Simulation summary

Q: What does HISS give for BeHg3S4 [I-42m, #121] ((001) plane strained biaxially by -1%)?
A: The volume is 21.8 Å^3/atom.

Q: What does hybrid DFT (HSE06) give for HfTa2C2 [Immm]?
A: The Debye temperature ΘD from the average sound velocity is 463.7 K.

Q: What does DFT (r2SCAN) give for Ni3InSn2 [R32, #155]?
A: The N(E) within ~0.4 eV of EF is 0.491 states/eV per atom and the highest zone-center phonon frequency of the computed cell is 242.7 cm-1.

Task: estimate the SG4 result for Al3PAs2 [I-4m2, #119] ((001) plane strained biaxially by +2%).
Answer: volume 22.3 Å^3/atom